Calculations on ZrTiN2 [P4/mmm] (uniaxial [001] strain of +3%) with DFT-PBEsol yield a density of states within about 0.2 eV of the Fermi energy of 0.441 states/eV per atom and an average Fermi velocity of 6.995 10⁵ m/s.
Calculations on ReSSe [R3m] with LAK yield a density of states within about 0.2 eV of the Fermi energy of 0.879 states/eV per atom and an average Fermi velocity of 2.609 10⁵ m/s.
With DFT-r2SCAN, we obtain for Sc3CoC4 [Immm] (uniaxial [100] strain of -3%) a density of states within about 0.2 eV of the Fermi energy of 0.355 states/eV per atom, an E_strained − E_unstrained of 8.623 meV/atom and an axial stress under uniaxial loading (tensile positive) of -7.969 GPa.
Calculations on Ge2BiInTe5 [R3m] with rev-vdW-DF2 yield a density of states within about 0.2 eV of the Fermi energy of 0.256 states/eV per atom.
With DFT-PBEsol, we obtain for RuRhGa2 [Fm-3m] (in the RuCoGa2 lattice) a density of states within about 0.2 eV of the Fermi energy of 0.249 states/eV per atom, an average Fermi velocity of 8.621 10⁵ m/s, a G_Hill of 136.6 GPa, a Young's modulus E in the Hill approximation of 356.3 GPa, an elastic constant C11 of 470.7 GPa and an elastic constant C12 of 219.6 GPa.
With DFT-PBEsol, we obtain for Cu2In3 [C2/m] (at 7.5 GPa) a density of states within about 0.2 eV of the Fermi energy of 0.324 states/eV per atom.
Calculations on Ag2CoSb [Fm-3m] with DFT-PBE (remark: not the ground state) yield a density of states within about 0.2 eV of the Fermi energy of 1.495 states/eV per atom, an average Fermi velocity of 1.679 10⁵ m/s, a spin polarisation in the vicinity of the Fermi level of -81.55 % and a maximum site-projected spin moment of 1.431 μB.
Calculations on A15 Mo3Ga with DFT-PBE yield a density of states within about 0.2 eV of the Fermi energy of 0.460 states/eV per atom.